DFT results

formula & system & method & remark & ionisation energy (from the bulk band edge, mean of both faces) [eV] \\
\hline
freestanding (010)-oriented Hf0.5Zr0.5O2 thin film 6 cation layers thick, cut from the ferroelectric orthorhombic Pca2_1 phase & bare slab strained biaxially to +1.5%, with c as the polar axis and Hf planes alternating with Zr planes & one-shot HSE06 on r2SCAN+rVV10 orbitals and geometries & this method missed its lab check; it may have no barrier to the lower form; only metastable; the k-mesh can miss a band edge & 8.58 \\
freestanding nanosheet of polar Pmn2_1-phase HfO2 with (110) faces and 5 cation layers & 3.4 × 5.1 × 3.8 Å cell setting, -3% equibiaxial strain, adsorbate-free & r2SCAN+rVV10 & the same calculation in HSE06 missed its lab check; the k-mesh can miss a band edge & 7.52 \\
a free-standing (010) film of 8 cation layers cut from polar orthorhombic (Pca21) ZrO2 & polar axis c, in-plane lattice relaxed, with areas as cut, bare & r2SCAN+rVV10 & the same calculation in HSE06 missed its lab check; the k-mesh can miss a band edge & 7.67 \\
2-cation-layer rutile (P42/mnm) SnO2(100) slab in vacuum & no adsorbates & r2SCAN+rVV10 & the same calculation in HSE06 missed its lab check; the k-mesh can miss a band edge & 8.21 \\